DFT results

pristine Ru(0001), reaction Hf(NMe2)4 → Hf(NMe2)3* + NMe2* (Hf(NMe2)4 = tetrakis(dimethylamido)hafnium) at a full inhibitor layer of butyltrihydroxysilane (bound by Si(nBu)(OH)3 → SiC4H11O3* + ½ H2; 5.1 per nm²), 1.57 nm² cell | optB88-vdW//r2SCAN+rVV10 (remark: not checked against measurements; a surface atom is drawn up, over an unknown barrier; from a constrained structure, not a true saddle; includes a rearrangement of the surface; its electronic state is in doubt; the inhibitors move aside, over an unknown barrier) | transition-state energy (relative to the separated reactants) 5.74 eV | activation barrier (from the adsorbed state) 6.61 eV | shift of the transition-state energy by the inhibitor (inhibited less uninhibited surface, each at its best site) 8.30 eV
AlN(0001), with NH2 on three in four of the top Al atoms and NH3 on the rest, carrying the product of RuCpEt(CO)2 → Ru(C5H5)Et(CO)* + CO, H2 adsorbed, 1.00 nm² cell | transition-state theory on ωB97M-V//r2SCAN+rVV10 (remark: not checked against measurements; the polar slab has an unscreened field; the precursor's own reaction is doubtful) | Arrhenius activation energy of molecular desorption (250 °C) 0.01 eV | log10 of the rate constant of molecular desorption in s⁻¹ (150 °C) 12.2 | log10 of the rate constant of molecular desorption in s⁻¹ (250 °C) 12.2 | log10 of the rate constant of molecular desorption in s⁻¹ (350 °C) 12.2 | log10 of the rate constant of molecular desorption in s⁻¹ (450 °C) 12.2
Cl-terminated monoclinic HfO₂(-111) (2.3 terminal and 6.9 bridging Cl nm⁻²), reaction Cl* + MoF6 → F* + MoF5Cl, 1.31 nm² cell | r2SCAN+rVV10 (remark: includes the strain of a crowded layer; the saddle covers only part of the step) | Bader charge of the reacting Hf atom at the transition state 2.69 e | Bader charge of the reacting Cl atom at the transition state -0.60 e | Bader charge of the reacting Mo atom at the transition state 3.15 e | Bader charge of the reacting F atom at the transition state -0.66 e
pristine Cu(111), reaction [C5H4N]* + HfCp2Me2 → Me* + [C5H4N]Hf(C5H5)2Me* (HfCp2Me2 = bis(cyclopentadienyl)dimethylhafnium) at a full inhibitor layer of pyridine (bound by pyridine → C5H4N* + ½ H2; 4.7 per nm²), 1.48 nm² cell, gas at 10 Pa | transition-state theory on rev-vdW-DF2//r2SCAN+rVV10 (remark: not checked against measurements; from a constrained structure, not a true saddle; the final products' energy is unknown; with estimated vibrations) | log10 of the net rate per site in s⁻¹, ignoring competing reactions (150 °C) -59.1 | log10 of the net rate per site in s⁻¹, ignoring competing reactions (250 °C) -48.2 | log10 of the net rate per site in s⁻¹, ignoring competing reactions (350 °C) -40.7
amorphous InGaZnO₄ with 6.9 OH/nm², reaction O-H* + Hf(OtBu)4 → O-Hf(OtBu)3* + tBuOH (Hf(OtBu)4 = tetrakis(tert-butoxo)hafnium), 2.33 nm² cell, gas at 10 Pa | transition-state theory on rev-vdW-DF2//r2SCAN+rVV10 (remark: this method missed its lab check on sticking probabilities; includes a rearrangement of the surface; one patch of a glass that a learned potential made; the adsorbed molecule has a nearly broken bond; the slab has a lower form) | log10 of the net rate per site in s⁻¹, ignoring competing reactions (150 °C) 4.1 | log10 of the net rate per site in s⁻¹, ignoring competing reactions (250 °C) 4.0 | log10 of the net rate per site in s⁻¹, ignoring competing reactions (350 °C) 4.0 | log10 of the net rate per site in s⁻¹, ignoring competing reactions (450 °C) 4.0
amorphous WO₃ with 4.1 OH/nm² (model of the native oxide on W), reaction C5H13O3Si* + H* → C5H14O3Si at a full inhibitor layer of trimethoxy(propyl)silane (bound by Si(nPr)(OMe)3 + H* → SiC5H13O2* + CH4O; 2.0 per nm²), 1.46 nm² cell | rev-vdW-DF2//r2SCAN+rVV10 (remark: r2SCAN+rVV10 missed its lab check on layers' densities and losses; one patch of a glass that a learned potential made; other bonds change too; the reference surface relaxed to a lower form) | reaction energy (to the separated products) 2.21 eV | desorption energy of the gaseous product 1.61 eV
hydroxylated monoclinic ZrO2(-111), with 4.5 bridging OH per nm², carrying the product of Mo(PhEt)2 → Mo(PhEt)* + PhEt, reaction Mo(PhEt)* + H2 → Mo(H2)* + PhEt (with the co-reactant's H-H bond parted), 1.33 nm² cell | optB88-vdW//r2SCAN+rVV10 (remark: not checked against measurements; the precursor's own reaction is doubtful) | reaction energy (from the separated reactants to the separated products) 1.85 eV | reaction energy (from the separated reactants to the separated products, with the surface annealed) 1.75 eV
amorphous SiO₂ with 4.1 OH/nm², bis(N,N'-diisopropylacetamidinato)manganese adsorbed on a full inhibitor layer of (dimethylamino)trimethylsilane (bound by SiMe3(NMe2) + H* → SiC3H9* + C2H7N; 2.8 per nm²), 1.45 nm² cell | r2SCAN+rVV10 (remark: one patch of a glass that a learned potential made; the slab has a lower form) | shortest distance from the molecule's N to an inhibitor's H 2.44 Å | height of the precursor's Mn above the undisturbed layer's top heavy atom 2.5 Å | net Bader charge of the adsorbed molecule 0.02 e
bare Cu(110) vs. methylated a-SiO₂ as a SiOCH model (2.8 nm⁻² Si-CH₃, 1.4 nm⁻² OH), initial uptake of bis(ethylcyclopentadienyl)ruthenium with no inhibitor, precursor at 10 Pa | transition-state theory on optB88-vdW//r2SCAN+rVV10 (no better than guessing on published processes) (remark: r2SCAN+rVV10 missed its lab check on sticking probabilities; first steps on ideal surfaces, not a film's selectivity; one patch of a glass that a learned potential made; the limits are for a further step that takes 1 s or no time; the slab may have a lower form; this approach missed its lab check on selectivity; uptake on Cu(110) may be too high; uptake on SiOCH may be too high) | lower limit of log10 of the uptake rate on Cu(110) over that on SiOCH (150 °C) 11.9 | upper limit of log10 of the uptake rate on Cu(110) over that on SiOCH (150 °C) 15.6
clean TiN(100), (cyclopentadienyl)tris(dimethylamido)zirconium adsorbed on a full inhibitor layer of aniline (bound by aniline → C6H6N* + ½ H2; 4.5 per nm²), less one molecule per cell,, 1.78 nm² cell, gas at 10 Pa | transition-state theory on r2SCAN+rVV10 (remark: not checked against measurements; with estimated vibrations) | log10 of the equilibrium fractional coverage by the intact molecule, ignoring reactions (250 °C) -8.4
wurtzite-structure (B4) CoO(0001) with 5.7 bridging OH per nm², standing in for the native oxide of cobalt, reaction C4H9S* + H2 → BuSH + H* at a full inhibitor layer of butanethiol (bound by BuSH + OH* → C4H9S* + H2O; 5.7 per nm²), 1.40 nm² cell, gas at 10 Pa | transition-state theory on rev-vdW-DF2//r2SCAN+rVV10 (remark: r2SCAN+rVV10 missed its lab check on layers' densities and losses; a higher saddle may lie on the way; an unconfirmed saddle; the reference surface relaxed to a lower form; the surface rearranged as it relaxed; this method nearly closes the oxide's gap) | log10 of the reaction probability per collision (250 °C) -13.1
amorphous Si2N2O with 1.7 NH2, 3.4 OH and 3.4 NH per nm², reaction O-[C3H9Si]* + Hf(NMe2)4 → O-Hf(NMe2)3* + [C3H9Si]NMe2 (Hf(NMe2)4 = tetrakis(dimethylamido)hafnium) at a full inhibitor layer of (dimethylamino)trimethylsilane (bound by SiMe3(NMe2) + H* → SiC3H9* + C2H7N; 2.5 per nm²), 1.18 nm² cell | rev-vdW-DF2//r2SCAN+rVV10 (remark: not checked against measurements; its edge-sharing tetrahedra may be unusually reactive; one patch of a glass that a learned potential made; the slab has a lower form) | reaction energy (from the separated reactants to the adsorbed products) 1.64 eV | reaction energy (from the separated reactants to the separated products) -0.18 eV